* TiN(100) with 2 O substituted for each N at 2.8 per nm², from the bare surface, recoil ejection of TiO3 from the surface, whole-group outward normal kick of TiO3 (shared ligands counted), surface bonds 3 Ti-N + 8 O-Ti, Ti depth 1.64 Å below the highest atom, 0.71 nm² cell at 0 K: r2SCAN molecular dynamics (remark: not checked against measurements) estimated kinetic energy of outward center-of-mass motion of escaped TiO3 for a recoil of 19.26 eV 0.59 eV, estimated kinetic energy of outward center-of-mass motion of escaped TiO3 for a recoil of 20.67 eV 2.03 eV